First-principles data

non-crystalline InGaZnO$_{4}$ formed by cooling at 3 kelvin per picosecond, O atom (bonded to 2 In and 2 Ga at 1.86 to 2.40 Å), defect-free, melt-quenched sample 4 by r²SCAN with semicore states (remark: such values missed their lab check; a learned potential made the glass) -> NQCC C_Q for ¹⁷O 4.44 MHz
silicon, N interstitial (N$_{i}$), charge -1, C2 symmetry, local vibrational mode: the 2nd highest of 2 by RPBE at r²SCAN's lattice -> harmonic vibrational frequency (64-site supercell, single k-point) 660 1/cm
quartz (silicon dioxide) (space group P3$_{2}$21, trigonal), Fe substituting for Si (Fe$_{Si}$), charge -1, spin 5/2, about C2 symmetry, nucleus: O with 2 Si at 1.61 to 1.63 Å, 4.31 Å from the atom with the most spin, mean of 2 alike by HSE06 hybrid DFT -> smallest-magnitude principal value of the ¹⁷O hyperfine tensor -0.07 MHz, intermediate-magnitude principal value of the ¹⁷O hyperfine tensor -0.11 MHz, ¹⁷O principal hyperfine coupling constant (largest in magnitude) -0.88 MHz, core correction A$_{1c}$ to the ¹⁷O Fermi-contact hyperfine coupling 0.13 MHz
amorphous oxide with a metal composition of In:Ga:Zn = 1:4:1, O atom (bonded to 1 In and 2 Ga; 2.86 Å from the defect) at interstitial H (charge -1; as H on metal; nearest metals Zn at 1.6 Å, Ga at 1.8 Å, Ga at 2.7 Å, Ga at 3.4 Å and Ga at 3.4 Å) by HSE06 on r²SCAN geometries (remark: such values missed their lab check; a learned potential made the glass; usually not the lowest form at this charge) -> NQCC C_Q for ¹⁷O 5.92 MHz
AlN(0001) with 0.75 ML NH$_{2}$ + 0.25 ML NH$_{3}$ on the surface Al atoms, reaction N-H* + Ru(EtCp)(NC4H4) → N-Ru(NC4H4)* + EtCpH (Ru(EtCp)(NC4H4) = (ethylcyclopentadienyl)(pyrrolyl)ruthenium), surface cell area 1.00 nm² by rev-vdW-DF2//r²SCAN+rVV10 (remark: not checked against measurements; the polar slab has an unscreened field) -> reaction energy to the adsorbed products, relative to the separated reactants -0.07 eV
polar orthorhombic (Pca21) HfO2 with Cd on 6.25% of the cation sites and compensating vacancies on 3.12% of the O sites, stress-free, one quasi-random Hf30Cd2O62 cell, uniform polarization reversal with the polar and spacer layers swapping roles by DFT-LDA (remark: the same calculation in r2SCAN+rVV10 missed its lab check; real films switch at far lower fields) -> E$_{c}$,int from the path's maximum slope, forward direction 13.5 MV/cm, E$_{c}$,int from the path's maximum slope, backward direction 8.0 MV/cm
reaction IrCp(CO)2* + H* → Ir(CO)2* + CpH* on Si-terminated IrSi(011) (axes b < a < c) by optB88-vdW//rev-vdW-DF2 (remark: this method puts whole depositions too far uphill) -> surface reaction energy ΔE, each adsorbate in its own cell -1.51 eV
RhAl(110)/SiO$_{2}$(0001) coincidence interface (α-quartz, O-terminated), S on Al site, area per solute 1.25 nm², supercell with 10:6 surface cells, rotation angle 0°, in-plane strains in SiO$_{2}$ of 0.9% and -1.1% by DFT (PBEsol) (remark: the same calculation in r2SCAN missed its lab check; an idealized interface, with no sites tried inside the SiO2; the partner has distorted; a lower structure may exist; the conductor would break within itself first; the fracture surfaces are metastable; the bare oxygen-rich face may have a lower form) -> Rice-Wang change in cleavage work per impurity atom (negative when embrittling), impurity left on the RhAl side of the cleaved interface -3.37 eV